Calculated properties

* SiO2/Si(111) (model 2), Si atom (bonded to 4 Si at 2.35 to 2.37 Å; 1.7 Å into the Si from the interface) in a stack: HSE06 (remark: one small model of the interface) intrinsic-atomic-orbital (IAO) charge of Si (ground state) -0.09 e
* Pca2_1 ZrO2 (011) slab in vacuum (8 cation layers), polarization axis c, -1.5% applied biaxial strain, 1 OH⁻ bound to the positively poled surface and as many H⁺ to the negatively poled one per 37 Å² cell: one-shot HSE06 on r2SCAN+rVV10 orbitals and geometries (remark: this method missed its lab check; sensitive to the arrangement of H; the k-mesh can miss a band edge) ionisation energy (from the bulk band edge, polarization's positive face) 7.92 eV, ionisation energy (from the bulk band edge, polarization's negative face) 7.04 eV
* one zinc atom on free-standing graphene with a six-atom hole (one ring) whose 6 rim atoms are replaced by oxygen: HSE06+rVV10 on r2SCAN+rVV10 geometries (remark: the same calculation in r2SCAN+rVV10 missed its lab check) binding energy (at its deepest site, against the free atom, positive if bound) 0.17 eV, energy relative to the free atom (at the transition state for passing through) 0.32 eV, energy relative to an adatom on the pristine sheet (at its deepest site) -0.02 eV, energy relative to an adatom on the pristine sheet (at the transition state for passing through) 0.47 eV
* the reaction CHCHCHCCH* → CHCCHCHC* + H* on Si-terminated NbSi2(10-12): RPBE//rev-vdW-DF2 (remark: not checked against measurements) reaction energy (each species adsorbed separately) 0.21 eV
* hafnon (HfSiO4), complex of substitutional nitrogen on the oxygen site and an interstitial hydrogen atom, q = 0, point group C1: HSE06 at r2SCAN's lattice bond length H-N (at the defect) 1.024 Å, distance H···O (to the nearest acceptor that the defect's H faces) 2.12 Å
* amorphous SiO2, reaction Si-O + CH3OH → Si-OCH3 + H-O of one molecule with one Si-O bond, at one 1.61 Å bond picked as typical, with the attacked Si bonded to 4 O, and the leaving O to 2 Si at an angle of 158° to the bond: transition-state theory on r2SCAN+rVV10 (remark: not checked against measurements; a learned potential made the glass; rough, as the saddle's unstable mode wasn't resolved; no tunnelling or back reaction) log10 of the prefactor in s⁻¹ (including the zero-point term, 25 °C) 12.5, log10 of the rate constant in s⁻¹ (once the molecule is beside the bond, 400 °C) 0.1, log10 of the rate per bond in s⁻¹ (in equilibrium with the gas at 1 bar, 400 °C) -6.8, log10 of the prefactor in s⁻¹ (including the zero-point term, 400 °C) 12.2, log10 of the rate constant in s⁻¹ (once the molecule is beside the bond, 900 °C) 5.1, log10 of the rate per bond in s⁻¹ (in equilibrium with the gas at 1 bar, 900 °C) -2.3
* HfO2/GaAs(110), As atom (bonded to 3 Ga at 2.47 to 2.48 Å and 1 Hf at 3.28 Å; 0.7 Å into the GaAs from the interface) in a stack: HSE06 ΔSCF (remark: atoms' shifts narrowly missed their lab check; one small model of the interface) core-level As 3d binding-energy shift (relative to the mean line inside the GaAs) -0.41 eV
* pseudomorphic Pt overlayer on Au(110), 2-ML overlayer: r2SCAN+rVV10 (remark: two layers have merged into one denser, buckled layer) work function 5.83 eV, shortest distance from the first layer to substrate Au 2.81 Å, Bader charge per atom of the first layer -0.06 e, magnitude of the top layer's Hirshfeld spin moment per atom 0.00 μB, top layer's d-band centre relative to the Fermi level -2.42 eV
* gaseous SnI4, name: tin tetraiodide: B2GP-PLYP-D3(BJ)//ωB97X-D3(BJ) (remark: not checked against measurements) vertical ionization energy 9.58 eV, adiabatic ionization energy 9.06 eV, adiabatic electron affinity 2.78 eV
* otherwise H-covered Si(001)-(2×1) with SB steps (rebonded), reaction PH2* + H* → PH* + H2(g) (elimination from an adsorbed fragment; the group's H leaves with the other site's H) at two neighbouring rebonded atoms at a step's foot (Si-PH2 and Si-H), in-plane supercell area 4.73 nm²: r2SCAN+rVV10 (remark: not checked against measurements; the path's product lies well above the lowest; the saddle may be that of another motion) reverse barrier (from the adsorbed products) 0.05 eV
* a-In–Ga–Zn–O with cation ratio In:Ga:Zn = 2:1:1, Ga atom (with a share of the trapped electrons; neighbours O at 1.86, 1.91 and 1.97 Å; nearest metal Ga at 2.63 Å; 1.52 Å from the defect) at an O vacancy (charge 0; the missing O was bonded to 2 Ga and 1 Zn; nearest metals Ga at 1.4 Å, Ga at 1.5 Å, Zn at 2.1 Å, Ga at 2.8 Å and Ga at 3.7 Å): HSE06 on r2SCAN geometries (remark: such values missed their lab check; a learned potential made the glass; the sign means little, as η is near 1) quadrupole coupling C_Q of ⁷¹Ga 18.9 MHz, field-gradient asymmetry η 0.96
* the gas-phase dissociative ionization e⁻ + InCl2(NMe2) → InCl2⁺ + NMe2 + 2 e⁻: PBE0-D3(BJ)//ωB97X-D3(BJ) (remark: not checked against measurements) thermochemical threshold energy at 0 K 10.34 eV
* bare NiSi(010), in the setting Pnma, whose b is the shortest axis, C atom (bonded to H, C and S, and to Ni of the surface) of intact adsorbed thiophene, coverage 0.89 per nm²: RPBE ΔSCF on r2SCAN+rVV10 geometries (remark: its lab check passed, but had no case like this; the thin slab distorts; the surface is metastable, as it has a lower form) core-level C 1s binding energy (from the Fermi level, calibrated to one measured line) 284.87 eV
* Si2N2O with an amorphous structure, reaction Si-O + H2O → Si-OH + H-O of one molecule with one Si-O bond, representative scissile bond of 1.64 Å, attacked Si center bearing 1 O and 3 N, departing O 2-fold coordinated by Si with a bond angle of 128°: transition-state theory on r2SCAN+rVV10 (remark: not checked against measurements; a learned potential made the glass; may be several orders of magnitude too high; the attacked bond doesn't fully break; no tunnelling or back reaction) log10 of the rate constant in s⁻¹ (once the molecule is beside the bond, 25 °C) -30.6, log10 of the rate per bond in s⁻¹ (in equilibrium with the gas at 1 bar, 25 °C) -35.7
* gas-phase reaction CH3CH(CH3)NCHCH3 → CH3CHNCHCH3 + CH3: RPBE//PBE0-D3(BJ) (remark: not checked against measurements) reaction enthalpy at 298 K 263.6 kJ/mol
* ZnGaInO4 (space group P2/m), substitutional vanadium on the gallium site, ordered cation distribution, stable (not metastable) configuration for each charge state: r2SCAN (remark: the supercell may bias an open shell's anisotropy; not checked against measurements) lowest principal value of the elastic dipole (positive if it expands the crystal) (charge 0) 1.2 eV, middle principal value of the elastic dipole (positive if it expands the crystal) (charge 0) 2.1 eV, highest principal value of the elastic dipole (positive if it expands the crystal) (charge 0) 2.4 eV